{"formula": "In3Al4P2As5", "sg": "Cm", "xc": "HSE06 hybrid DFT", "volume [A^3/atom]": 24.4}
{"formula": "BaPbAl4S8", "sg": "P422, no. 89", "xc": "r2SCAN meta-GGA", "volume [A^3/atom]": 24.5}
{"formula": "La2GaAl4Si", "sg": "Amm2, no. 38", "xc": "GGA-PBEsol", "volume [A^3/atom]": 20.8}
{"formula": "CaCu3Si2Ge2O12", "sg": "C2/m, no. 12", "xc": "MACE-MPA-0 (machine-learned potential)", "volume [A^3/atom]": 9.3}
{"formula": "Li3MgW2Pd18", "sg": "I4mm, no. 107", "xc": "HISS", "volume [A^3/atom]": 14.8}
{"formula": "Ag4ZnIn2", "sg": "C2/m", "xc": "r2SCAN+D3(BJ)-ATM", "volume [A^3/atom]": 19.0}
{"formula": "RbCrSe2", "sg": "P-3m1, no. 164", "xc": "SevenNet-0 (machine-learned potential)", "volume [A^3/atom]": 25.4}
{"formula": "Sr3CaZr4N8", "sg": "C2/m, no. 12", "xc": "HSE06 hybrid DFT", "volume [A^3/atom]": 14.1}
{"formula": "ordered CdS0.25Se0.75", "sg": "Amm2, no. 38", "xc": "SCAN+rVV10", "volume [A^3/atom]": 27.5}
{"formula": "ScHfRuIr", "sg": "Imm2, no. 44", "xc": "r2SCAN meta-GGA", "volume [A^3/atom]": 16.7}
{"formula": "GdMnSb2O8", "sg": "P2, no. 3", "xc": "SevenNet-0 (machine-learned potential)", "volume [A^3/atom]": 12.8}
{"formula": "MnAl5", "sg": "P-62m", "xc": "GGA-PBEsol", "volume [A^3/atom]": 14.1}